DFT results

indium gallium zinc oxide, primary knock-on oxygen atom, layered, Ga/Zn-ordered structure, axes b < a < c, bonded to 2 Ga and 2 Zn, 182-atom cell at 0 K, kicked about 3° off [-100], 58° from pointing at a bonded neighbour, on a line that passes 0.5 Å from the Ga atom 3.9 Å ahead by r2SCAN molecular dynamics => farthest excursion of the struck atom (after a recoil of 11.9 eV) 2.48 Å, farthest excursion of the struck atom (after a recoil of 14.3 eV) 2.60 Å, farthest excursion of the struck atom (after a recoil of 17.2 eV) 2.70 Å, farthest excursion of the struck atom (after a recoil of 20.6 eV) 3.01 Å